Simulation summary

PBEsol on HSE06 geometries predicts that Ga on the Hf site paired with Sc on the Hf site in ordered Hf0.5Zr0.5O2 [Pc, no. 7] (polar orthorhombic phase, Hf and Zr in alternate (001) planes, charge -1, spin 1/2, about C1 symmetry, nucleus: Zr with 7 O at 2.02 to 2.34 Å, 2.34 Å from the atom with the most spin) (remark: this charge is never the stable one) has a ⁹¹Zr quadrupole coupling constant CQ of -40.3 MHz and a spin density integrated over the atom's Voronoi cell of -0.006 electrons. DD-PBE0 on HSE06 geometries predicts that C on the O site paired with Si on the Zr site in baddeleyite (zirconium(IV) oxide) (charge -1, spin 1/2, on the O site with 4 Zr at a mean 2.21 Å, about C1 symmetry, nucleus: Zr with 6 O at 2.04 to 2.30 Å and 1 C at 2.38 Å, 2.38 Å from the atom with the most spin) (remark: this charge is never the stable one) has a ⁹¹Zr quadrupole coupling constant CQ of -29.9 MHz and a spin density integrated over the atom's Voronoi cell of 0.060 electrons. PBEsol on HSE06 geometries predicts that La on the Hf site paired with Zr on the Hf site in monoclinic hafnium(IV) oxide [P21/c, no. 14] (charge +1, spin 1, about C1 symmetry, nucleus: Zr with 7 O at 2.05 to 2.20 Å, part of the defect, 2.05 Å from the atom with the most spin) has a ⁹¹Zr quadrupole coupling constant CQ of 11.8 MHz and a spin density integrated over the atom's Voronoi cell of -0.016 electrons.